## SiMe3(NHSiMe3) adsorbed on hydroxylated monoclinic HfO2(-111), with 2.3 terminal OH, 2.3 bridging OH and 2.3 H2O per nm², molecular adsorbate, areal density 0.76 nm⁻²
r2SCAN+rVV10 results
shortest bond from adsorbate H to surface Hf: 2.48 Å
shortest hydrogen bond (N-H···O, from the adsorbate's H to the acceptor): 1.98 Å
largest change in Si-N bond length on adsorption: 0.015 Å
largest change in N-H bond length on adsorption: 0.014 Å